Calculated properties

P2Zn [#33] was studied in vdW-DF-C09, where its ΔH_f equals -0.19 eV atom⁻¹. When P2Zn (phase not stated) is measured, the formation enthalpy is -24.3 kcal/mol (298 K).
Within DFT (PBEsol), InAl3Sb4 [I-42m] is found to have a lowest optical phonon frequency at Γ (imaginary shown as negative) of 52.33 cm^-1, an isotropic average of the lattice thermal conductivity tensor at 300 K of 16.30 W m⁻¹ K⁻¹, a phonon thermal conductivity κ_ph in the plane normal to c at 300 K of 16.88 W m⁻¹ K⁻¹, a phonon thermal conductivity along the c-axis at 300 K of 15.14 W m⁻¹ K⁻¹ and a directionally averaged lattice thermal conductivity at 300 K without isotope scattering of 16.43 W m⁻¹ K⁻¹.